crystal & space group & system & method & surface energy σ [J m-2] \\
\hline
Be2 S3 Zn1 & P3_1 & (10-10) face & r²SCAN & 0.6 \\
Pt4 Y1 Zn1 & F-43m & (100) face & PBEsol & 1.7 \\
B2 Cd1 Hg3 In2 O10 & Pbam & (101) face & r²SCAN & 0.6 \\
Cs24Sn7Sb2Te23 & P1 & (-111) surface & r²SCAN & 0.2 \\
silver cyanide (AgCN) & R3m & (41-50) face & r2SCAN+rVV10 & 0.2 \\
CdBeTe2 & P41212 & (100) surface & r2SCAN+rVV10 & 0.3 \\
Al1 Mn1 Zr1 & Imma & (112) face & r²SCAN & 1.9 \\
Al1 La1 N2 & P3_121 & (10-10) face & r²SCAN & 1.8 \\
Al4 Au3 Pt1 & R3 & (10-11) face & r²SCAN & 0.7 \\
N3 Y2 Zr1 & P-3m1 & (01-12) face & r²SCAN & 1.3 \\
CsPd2Te3 & R-3m & (0001) surface & r2SCAN+rVV10 & 0.2 \\
As2 Cd1 K6 Se1 & R-3m & (0001) face & r2SCAN+rVV10 & 0.2 \\
LaCo2Al9 & P6/mmm & (21-30) surface, no spin & PBEsol & 1.5 \\
Ni1 Pt3 Sn4 & P-3m1 & (10-10) face, without spin polarization & PBEsol & 1.1 \\
Ge2 Zr5 & C2/c & (11-3) face & r²SCAN & 1.8 \\
Sc2AsSe & R-3m & (10-14) surface & r²SCAN & 0.6 \\
Pd4 Pt5 Sc5 Sn4 Zn1 & P3m1 & (01-17) face & r²SCAN & 1.3 \\
Bi1 Ge3 Th4 & Pmmm & (010) face & r2SCAN+rVV10 & 1.2 \\
Ni1 Pd2 & P-3m1 & (0001) face & r²SCAN & 1.2 \\
Cs1 Hf1 Te2 & R-3m & (0001) face & r2SCAN+rVV10 & 0.4 \\
Al1 O2 Rh1 & R-3m & (01-12) face & r²SCAN & 1.4 \\
Nb1 P8 Ta6 V1 & Cmm2 & (023) face & r²SCAN & 2.4 \\
Co8 Ni1 & I4/mmm & (211) face & r²SCAN & 2.6 \\
Bi1 Cu16 Hg8 I1 Si7 Te31 & Cm & (11-1) face & r²SCAN & 0.3 \\